First-principles data

NbSSe (R3m), sheet, 4 layers by PBE+D3(BJ) → cleavage energy 0.6 J m⁻²
1T-PtSe2, ultrathin sheet, thickness 1 layer by PBE+D3(BJ) → cleavage energy 0.7 J m⁻²
Sn3Se4S2 (P-1), sheet, 2 layers by r2SCAN+D3(BJ) → cleavage energy 0.3 J m⁻²
rhombohedral Bi2Se3, ultrathin sheet, thickness 1 layer by PBE+D3(BJ) → cleavage energy 0.4 J m⁻²